Computed values

AlMn₂RbO₆ in No. 8 by r2SCAN+rVV10 → formation energy -2.4 eV/atom